r2SCAN predicts that GdMg4Pt (P-62m) has a volume per atom of 22.2 Å3/atom.
r2SCAN predicts that SrZn(CO$_3$)$_2$ (R$\bar{3}$) has a volume per atom of 11.6 Å3/atom.